Simulation summary

RaTe [Fm-3m], (001) surface, 10.7 Å film by HSE06 => computed E_g^dir 2.599 eV
monoclinic Mg2Nb2O7 [C2/m, No. 12], (110) slab, slab thickness = 15.5 Å by r2SCAN => computed E_g^dir 3.503 eV